Q: What does transition-state theory on ωB97M-V//r²SCAN+rVV10 give for the reaction O-H* + Hf(NEtMe)4 → O-Hf(NEtMe)3* + HNEtMe (Hf(NEtMe)4 = tetrakis(ethylmethylamido)hafnium) on amorphous HfO2 with 6.7 OH/nm² (A = 1.19 nm², P = 10 Pa) (remark: r2SCAN+rVV10 missed its lab check on sticking probabilities; an upper limit; crowded by its periodic images; includes a rearrangement of the surface; one patch of a glass that a learned potential made)?
A: The log10 of the net rate per site in s⁻¹, ignoring competing reactions (150 °C) is 4.1, the log10 of the net rate per site in s⁻¹, ignoring competing reactions (250 °C) is 4.1, the log10 of the net rate per site in s⁻¹, ignoring competing reactions (350 °C) is 4.0 and the log10 of the net rate per site in s⁻¹, ignoring competing reactions (450 °C) is 4.0.

Q: What does transition-state theory on HSE06-D3(BJ)//r²SCAN+rVV10 give for the reaction Ru(PhEt)(Et-chd) → Ru(PhEt)* + Et-chd (Ru(PhEt)(Et-chd) = (1-ethyl-1,4-cyclohexadiene)(ethylbenzene)ruthenium) at a full inhibitor layer of butylphosphonic acid (bound by BuPO3H2 + OH* → PC4H10O3* + H2O; 0.7 per nm²) on SiOCH, modeled as methylated amorphous SiO2 with 2.8 Si-CH3 and 1.4 OH per nm² (A = 1.45 nm², P = 10 Pa) (remark: not checked against measurements; no saddle was found; one patch of a glass that a learned potential made; the products lie above the transition state; the slab may have a lower form; with estimated vibrations)?
A: The log10 of the net rate per site in s⁻¹, ignoring competing reactions (150 °C) is -33.7, the log10 of the net rate per site in s⁻¹, ignoring competing reactions (250 °C) is -26.4 and the log10 of the net rate per site in s⁻¹, ignoring competing reactions (350 °C) is -21.5.

Q: What does transition-state theory on ωB97M-V//r²SCAN+rVV10 give for the reaction Ru(PhEt)(Et-chd) → Ru(PhEt)* + Et-chd (Ru(PhEt)(Et-chd) = (1-ethyl-1,4-cyclohexadiene)(ethylbenzene)ruthenium) on Si3N4 (amorphous, 4.3 F and 4.3 NH per nm² of surface) (A = 1.16 nm², P = 10 Pa) (remark: r2SCAN+rVV10 missed its lab check on sticking probabilities; a higher saddle may lie on the way; a lower path may exist; an approximate top, which may be no true saddle; crowded by its periodic images; its edge-sharing tetrahedra may be unusually reactive; one patch of a glass that a learned potential made; the slab has a lower form)?
A: The log10 of the net rate per site in s⁻¹, ignoring competing reactions (150 °C) is -13.5, the log10 of the net rate per site in s⁻¹, ignoring competing reactions (250 °C) is -11.0, the log10 of the net rate per site in s⁻¹, ignoring competing reactions (350 °C) is -9.4 and the log10 of the net rate per site in s⁻¹, ignoring competing reactions (450 °C) is -8.1.

Task: estimate the transition-state theory on optB88-vdW//r²SCAN+rVV10 result for the reaction Mo(CO)6 → Mo(CO)5* + CO* at a full inhibitor layer of butylphosphonic acid (bound by BuPO3H2 → PC4H10O3* + ½ H2; 5.6 per nm²) on pristine (100) surface of TiN (A = 1.78 nm², P = 10 Pa) (remark: not checked against measurements; a surface atom is drawn up, over an unknown barrier; from a constrained structure, not a true saddle; its electronic state is in doubt; the final products' energy is unknown; with estimated vibrations).
Answer: log10 of the net rate per site in s⁻¹, ignoring competing reactions (150 °C) -102.7, log10 of the net rate per site in s⁻¹, ignoring competing reactions (250 °C) -83.5 and log10 of the net rate per site in s⁻¹, ignoring competing reactions (350 °C) -70.4

Task: estimate the transition-state theory on rev-vdW-DF2//r²SCAN+rVV10 result for the reaction Al(iBu)3 → Al(iBu)2* + iBu* (Al(iBu)3 = triisobutylaluminium) at a full inhibitor layer of aniline (bound by aniline → C6H6N* + ½ H2; 2.7 per nm²), less one molecule per cell, on pristine W(110) (A = 1.48 nm², P = 10 Pa) (remark: not checked against measurements; from a constrained structure, not a true saddle; the product can fall back, so it assumes a further step that takes 1 s; with estimated vibrations).
Answer: log10 of the net rate per site in s⁻¹, ignoring competing reactions (150 °C) 0.7, log10 of the net rate per site in s⁻¹, ignoring competing reactions (250 °C) -0.9 and log10 of the net rate per site in s⁻¹, ignoring competing reactions (350 °C) -3.4

Task: estimate the transition-state theory on r²SCAN+rVV10 result for the reaction RuCp2 → Ru(C5H5)* + C5H5* (opening one of the surface's Si-Si bonds; RuCp2 = bis(cyclopentadienyl)ruthenium) on Si(110) at 1 ML H coverage (one H on every top-layer Si) (A = 1.25 nm², P = 10 Pa) (remark: this method missed its lab check on sticking probabilities; from a constrained structure, not a true saddle; the product isn't quite the equation's; with estimated vibrations).
Answer: log10 of the net rate per site in s⁻¹, ignoring competing reactions (150 °C) -33.7, log10 of the net rate per site in s⁻¹, ignoring competing reactions (250 °C) -27.0, log10 of the net rate per site in s⁻¹, ignoring competing reactions (350 °C) -22.5 and log10 of the net rate per site in s⁻¹, ignoring competing reactions (450 °C) -19.2

Task: estimate the transition-state theory on rev-vdW-DF2//r²SCAN+rVV10 result for the reaction C5H7O2* + H2O → Hacac + OH* at a full inhibitor layer of acetylacetone (enol) (bound by Hacac → C5H7O2* + ½ H2; 2.7 per nm²) on pristine Co(0001) (A = 1.47 nm², P = 10 Pa) (remark: r2SCAN+rVV10 missed its lab check on layers' densities and losses; a higher saddle may lie on the way; the loss may only thin the layer).
Answer: log10 of the net rate per site in s⁻¹, ignoring competing reactions (150 °C) -4.1, log10 of the net rate per site in s⁻¹, ignoring competing reactions (250 °C) -3.1, log10 of the net rate per site in s⁻¹, ignoring competing reactions (350 °C) -2.5 and log10 of the net rate per site in s⁻¹, ignoring competing reactions (450 °C) -2.0

Task: estimate the transition-state theory on optB88-vdW//r²SCAN+rVV10 result for the reaction Ru(C5H5)(CO)2* + H2 → RuH(CO)2* + CpH on amorphous Ta2O5 at an OH density of 4.7 nm⁻², with the O-Ru(C5H5)(CO)2* product of RuCpEt(CO)2 + O-H* → O-Ru(C5H5)(CO)2* + C2H6 (A = 1.27 nm², P = 10 Pa) (remark: not checked against measurements; a higher saddle may lie on the way; one patch of a glass that a learned potential made; other bonds change too; the slab has a lower form).
Answer: log10 of the net rate per site in s⁻¹, ignoring competing reactions (150 °C) -13.9, log10 of the net rate per site in s⁻¹, ignoring competing reactions (250 °C) -10.8, log10 of the net rate per site in s⁻¹, ignoring competing reactions (350 °C) -8.7 and log10 of the net rate per site in s⁻¹, ignoring competing reactions (450 °C) -7.2